Calculated properties

Fe7Pt6 (space group R-3m, No. 166), Ne at an interstitial site
functional: r²SCAN
remark: sensitive to the k-mesh
binding energy (BE) of one additional Ne atom: -6.11 eV

Ti5Si4 (space group P41212, No. 92), Ne at an interstitial site
functional: r²SCAN
binding energy (BE) of one additional Ne atom: -4.75 eV
change in cell volume induced by one extra neon atom: 15.1 Å^3
change in total cell magnetisation on addition of one neon atom: 0.00 μ_B